Calculated properties

Within DFT-PBE, LaBiFe₂O₆ [R3] (biaxially strained by -4.5% in the (11-20) plane, cell otherwise fixed) is found to have a total magnetic moment per atom of 0.00 μ_B/atom.

Within DFT-PBE, Nb4AsP3 [Cc] (Cc order with 38% unlike pairs) is found to have an energy per atom referenced to the C2 atomic arrangement of -5.371 meV/atom.

Within DFT-PBE, tantalum pentoxide [Pmm2] ((001) in-plane biaxial strain of -3%) is found to have a hole effective mass (harmonic mean over directions) of 2.004 m₀, a strain-induced change in total energy of 26.38 meV/atom and an average in-plane normal stress (+ tensile, − compressive) of -10.80 GPa.

Ni₄TiSiO₈ [F-43m] was studied in rigid-ion Morse (force field), where its K_0 equals 180 GPa.

Within DFT-PBEsol, YSc [P-6m2] ((0001) in-plane biaxial strain of -2.4%) is found to have an atomic volume of 26.5 Å^3/atom.

2H-tin disulfide [P-3m1] ([1-100], [0001] shear strain component = +3.6%) was studied in r2SCAN+rVV10, where its strain-induced change in total energy equals 0.761 meV/atom and its τ equals 0.291 GPa.

Within rev-vdW-DF2, Al₄B₂N₃Sb₃ [P3m1] (in the unit cell of Al₄B₂N₃As₃) is found to have a calculated VBM–CBM gap of 0.00 eV.

HfNb₂O₆ [I4/mmm] was studied in DFT-PBEsol, where its formation energy per atom equals -2.83 eV per atom.

Sr₂TiHfO₆ [P4/mmm] was studied in SevenNet-0 (machine-learned potential), where its atomic volume equals 13.3 Å^3/atom.

Within DFT-PBEsol, cobalt(II) selenide [P6₃/mmc] is found to have an electronic DOS in a window of about ±0.2 eV centered on the Fermi energy of 0.932 states/eV per atom and an average Fermi velocity of 3.557 10⁵ m/s.

BaFCl [P4/nmm] (on the lattice of BaFBr) was studied in DFT-PBE, where its ε(0) equals 15.0.

Within rev-vdW-DF2, AlP₂N₃ [C2/m] ((001) in-plane biaxial strain of -1%) is found to have a first-shell N bond distance (max.) of 1.893 Å and an out-of-plane strain normal to (001) of 1.016 %.